First-principles data

Formula & Symmetry & Case & Functional & Remark & Result \\
\hline
a-InGaZnO4 & - & O atom (bonded to 1 Ga and 2 Zn; 3.58 Å from the defect) at interstitial H (charge +1; as a hydroxyl; nearest metals In at 2.5 Å, Ga at 2.6 Å, Ga at 2.7 Å, Zn at 2.7 Å and In at 3.0 Å) & r2SCAN & not checked against measurements; a learned potential made the glass; without the cell's charged background, about 0.2 eV higher per unit of positive charge; with the core hole its sign may differ & initial-state chemical shift of the O 1s binding energy from its mean in the defect-free film -0.12 eV; ΔEB(O 1s, initial state) with respect to the same site in the defect-free cell 0.26 eV \\
Al(CH2CHCH2)(C2H5)/IrAl(110) with mixed Al/Ir termination & - & - & RPBE//rev-vdW-DF2 & the same calculation in rev-vdW-DF2 missed its lab check & formation energy relative to Al(s), CH4(g) and H2(g) 3.63 eV \\
amorphous Al2O3 with 7.2 OH per nm² & - & reaction Mo(C6H6)2 → Mo(C6H6)* + C6H6 at a full inhibitor layer of bis(dimethylamino)dimethylsilane (bound by SiMe2(NMe2)2 + H* → SiC4H12N* + C2H7N; 1.8 per nm²), 1.11 nm² cell & rev-vdW-DF2//r²SCAN+rVV10 & not checked against measurements; a structure isn't fully relaxed; one patch of a glass that a learned potential made; the slab has a lower form & energy of the separated products relative to the separated reactants 2.19 eV \\
InSb & F-43m & Mn on In's site at the intrinsic stacking fault on (111), charge -1 & r2SCAN & not checked against measurements & dopant segregation energy at the site closest to the fault plane, taken from the side of the polar fault with the lower dopant energy, negative values meaning segregation is favored 0.006 eV; minimum segregation energy over sites near the planar fault, for the side of the polar fault on which the defect has the lower energy, negative if bound to the fault -0.006 eV \\
Sb & Pm-3m & r2SCAN structure & r2SCAN & without dispersion, so weakly bound layers or chains may lie too far apart; the lattice has imaginary phonons at 295 K in one or more functionals & Fermi velocity averaged over the Fermi surface 16.9 ×10⁵ m/s \\
aqueous cleavage of the Si-O bond of Si(CH3)2-O in the ring Si(CH3)2O(SiH2O)2 (a cluster model of a low-k organosilicate) by acid hydrolysis with H3O⁺ & - & 3 more waters included explicitly, 1 mol dm⁻³ etchant, proceeds directly with no adduct & ωB97M-V/SMD//B3LYP-D4 & this method missed its lab check; probably too high, as the hydronium must stay beside the bond & Gibbs free energy of activation ΔG‡ at 25 °C for the greatest climb from the reactants or any previously reached minimum 100.3 kJ mol⁻¹; per-bond log10 TST rate (rate in s⁻¹) for 1 M etchant at T = 25 °C -4.8; log10 of the bimolecular Eyring rate constant per bond (L mol⁻¹ s⁻¹, 25 °C, dilute limit) -4.8 \\
C dopant in an interstitial position at the Σ5 [001](310) symmetric tilt grain boundary in NiAl of CsCl type & - & areal solute density 1/0.78 nm⁻² & PBEsol & not checked against measurements & Rice-Wang ΔW_sep per solute, no solute migration to a better surface site after cleavage (< 0 embrittling) 0.11 eV \\
an extra V atom in amorphous TiN & - & relaxed from the largest voids, mean over sites & r2SCAN & a learned potential made the glass & electrons lost by V at the lowest-barrier hop's transition state (Bader analysis) 0.96 e; V_Bader(V) at the lowest-barrier saddle point 11.2 Å3; μ(V) at the saddle point, lowest-barrier hop 0.6 μB; NN distance of V (saddle point, lowest-barrier hop) 1.94 Å \\